Calculated properties

When a sheet of Al3Ga5Te2Se2S4 is calculated with r²SCAN, the theoretical band gap is 2.13 eV.